Computed values

Task: estimate the r2SCAN meta-GGA result for Au5 Fe1 Pd6 (No. 65).
Answer: electrons per atom (filled shells, Fe 3d) 6.3, band centre from the Fermi level (filled shells, Fe 3d) -4.16 eV, electrons per atom (filled shells, Pd 4d) 9.4, band centre from the Fermi level (filled shells, Pd 4d) -2.33 eV, electrons per atom (filled shells, Au 5d) 9.7 and band centre from the Fermi level (filled shells, Au 5d) -4.12 eV

Task: estimate the r2SCAN meta-GGA result for Ca2 Fe1 Rh1 Sn4 (No. 38).
Answer: electrons per atom (filled shells, Fe 3d) 6.8, band centre from the Fermi level (filled shells, Fe 3d) -2.56 eV, electrons per atom (filled shells, Rh 4d) 8.6, band centre from the Fermi level (filled shells, Rh 4d) -2.46 eV, electrons per atom (filled shells, Sn 5s) 1.5 and band centre from the Fermi level (filled shells, Sn 5s) -7.56 eV

Task: estimate the r2SCAN+rVV10 result for C15H20O3 (No. 4).
Answer: electrons per atom (filled shells, C 2p) 2.8, band centre from the valence band top (filled shells, C 2p) -5.47 eV, electrons per atom (filled shells, H 1s) 0.7, band centre from the valence band top (filled shells, H 1s) -5.54 eV, electrons per atom (filled shells, O 2p) 4.3 and band centre from the valence band top (filled shells, O 2p) -4.96 eV

Task: estimate the r2SCAN+rVV10 result for C4H3CuI2N2 (No. 14).
Answer: electrons per atom (filled shells, H 1s) 0.6, band centre from the valence band top (filled shells, H 1s) -7.34 eV, electrons per atom (filled shells, I 5p) 5.2 and band centre from the valence band top (filled shells, I 5p) -2.57 eV

Q: What does r2SCAN meta-GGA give for Eu1 In1 Pd1 (No. 62)?
A: The electrons per atom (filled shells, Eu 5d) is 1.6, the band centre from the Fermi level (filled shells, Eu 5d) is -2.54 eV, the electrons per atom (filled shells, Eu 4f) is 6.8, the band centre from the Fermi level (filled shells, Eu 4f) is -0.35 eV, the electrons per atom (filled shells, Pd 4d) is 9.3 and the band centre from the Fermi level (filled shells, Pd 4d) is -3.07 eV.

Task: estimate the r2SCAN meta-GGA result for Rh4 Sb1 Sn1 (No. 63).
Answer: electrons per atom (filled shells, Sb 5s) 1.5, band centre from the Fermi level (filled shells, Sb 5s) -10.75 eV, electrons per atom (filled shells, Sb 5p) 3.1 and band centre from the Fermi level (filled shells, Sb 5p) -4.90 eV

Q: What does r2SCAN meta-GGA give for Mo1 P1 Ti1 (No. 189)?
A: The electrons per atom (filled shells, Ti 3d) is 2.9, the band centre from the Fermi level (filled shells, Ti 3d) is -2.15 eV, the electrons per atom (filled shells, Mo 4d) is 5.6, the band centre from the Fermi level (filled shells, Mo 4d) is -2.46 eV, the electrons per atom (filled shells, P 3p) is 3.6 and the band centre from the Fermi level (filled shells, P 3p) is -4.74 eV.

Q: What does r2SCAN meta-GGA give for Rh1 Ta3 (No. 223)?
A: The electrons per atom (filled shells, Ta 5d) is 4.0, the band centre from the Fermi level (filled shells, Ta 5d) is -2.45 eV, the electrons per atom (filled shells, Rh 4d) is 8.1 and the band centre from the Fermi level (filled shells, Rh 4d) is -3.41 eV.

Task: estimate the r2SCAN+rVV10 result for PdRhSe4 (P2/m).
Answer: electrons per atom (filled shells, Pd 4d) 8.7, band centre from the Fermi level (filled shells, Pd 4d) -3.72 eV, electrons per atom (filled shells, Rh 4d) 7.9, band centre from the Fermi level (filled shells, Rh 4d) -2.65 eV, electrons per atom (filled shells, Se 4p) 4.2 and band centre from the Fermi level (filled shells, Se 4p) -3.34 eV

Task: estimate the r2SCAN meta-GGA result for Ba3 Ca3 Mn2 N8 (No. 19).
Answer: electrons per atom (filled shells, Ba 5p) 5.9, band centre from the valence band top (filled shells, Ba 5p) -13.03 eV, electrons per atom (filled shells, Mn 3d) 5.0, band centre from the valence band top (filled shells, Mn 3d) -4.56 eV, electrons per atom (filled shells, N 2p) 4.4 and band centre from the valence band top (filled shells, N 2p) -3.19 eV

Task: estimate the r2SCAN+rVV10 result for NH4OCN (No. 129).
Answer: electrons per atom (filled shells, C 2p) 1.9, band centre from the valence band top (filled shells, C 2p) -4.33 eV, electrons per atom (filled shells, H 1s) 0.5, band centre from the valence band top (filled shells, H 1s) -7.12 eV, electrons per atom (filled shells, O 2p) 4.6 and band centre from the valence band top (filled shells, O 2p) -3.62 eV

Task: estimate the r2SCAN+rVV10 result for Cs2KNaTe2 (Ibam).
Answer: electrons per atom (filled shells, Cs 5p) 6.0, band centre from the valence band top (filled shells, Cs 5p) -8.49 eV, electrons per atom (filled shells, K 3p) 6.0, band centre from the valence band top (filled shells, K 3p) -13.63 eV, electrons per atom (filled shells, Te 5s) 1.8 and band centre from the valence band top (filled shells, Te 5s) -8.99 eV